Calculated properties

* MoRuGe (space group P-6m2): PET-MAD-S 1.6 (machine-learned potential) G_H 81.93 GPa, E_VRH 216.2 GPa, elastic modulus C11 344.3 GPa, elastic modulus C12 205.7 GPa, elastic modulus C13 79.20 GPa, elastic modulus C33 388.9 GPa
* Ba2SiS4 (space group P21/m): PBEsol G_H 18.37 GPa, E_VRH 46.39 GPa, Poisson's ratio (Hill) 0.263, polycrystalline longitudinal sound velocity 3.808 km/s, shear sound speed (polycrystalline) 2.161 km/s